rVV10 gives ordered Hf$_{0.5}$Ti$_{0.5}$SeTe in P3m1 a cell volume per atom of 27.0 Å³ per atom. DFT (PBEsol) predicts that the strontium palladium rhodium germanide SrPdRhGe$_2$ in I$\bar{4}$m2 has an elastic stiffness constant C$_{33}$ of 122.9 GPa, an elastic stiffness constant C$_{44}$ of 56.39 GPa, a direction-averaged Drude plasma frequency of 4.207 eV, a Drude ħω_p (ab-plane component) of 4.198 eV, a ħω_p,c of 4.226 eV and a direction-averaged ρλ of 13.27 10⁻¹⁶ Ω m².